- MnAu₂ (space group I4/mmm): PBEsol current-weighted MFP at room temperature 35 nm, current spin polarization (majority spin positive) 69 %
- CaFe4Al8 (space group I4/mmm): PBEsol current-weighted MFP at room temperature 8.8 nm, current spin polarization (majority spin positive) 53 %
- CrMnIr2 (space group P4/mmm): PBEsol current-weighted MFP at room temperature 7.5 nm, current spin polarization (majority spin positive) 13 %
- Fe2Co (space group Cmmm): PBEsol current-weighted MFP at room temperature 48 nm, current spin polarization (majority spin positive) 88 %
- Co2FeGa (space group P4/mmm): PBEsol current-weighted MFP at room temperature 14 nm, current spin polarization (majority spin positive) 70 %
- EuAg₂Si₂ (space group I4/mmm): PBEsol current-weighted MFP at room temperature 16 nm, magnitude of the current spin polarization 0.0 %
- LaCo₂As₂ (space group I4/mmm): PBEsol current-weighted MFP at room temperature 5.7 nm, current spin polarization (majority spin positive) 41 %
- AuCrTe₄ (space group P2/m): PBEsol current-weighted MFP at room temperature 8.7 nm, magnitude of the current spin polarization 0.0 %
- EuPd₂P₂ (space group I4/mmm): PBEsol current-weighted MFP at room temperature 8.4 nm, magnitude of the current spin polarization 0.0 %
- D03 Fe₃Ge: PBEsol current-weighted MFP at room temperature 15 nm, current spin polarization (majority spin positive) 60 %
- spinel CuCr₂Te₄: PBEsol current-weighted MFP at room temperature 16 nm, current spin polarization (majority spin positive) -69 %
- GdSnO (space group P4/nmm): PBEsol current-weighted MFP at room temperature 8.0 nm, magnitude of the current spin polarization 0.0 %
- MnFeB₂ (space group Amm2): PBEsol current-weighted MFP at room temperature 7.3 nm, current spin polarization (majority spin positive) 24 %
- SrFeNiAs₂ (space group I4̄m2): PBEsol current-weighted MFP at room temperature 3.3 nm, magnitude of the current spin polarization 0.0 %
- MnCo₄Ge₆ (space group I4̄2m): PBEsol current-weighted MFP at room temperature 5.4 nm, current spin polarization (majority spin positive) 48 %
- Zr₂Fe₃Ge (space group P6₃/mmc): PBEsol current-weighted MFP at room temperature 6.0 nm, current spin polarization (majority spin positive) 23 %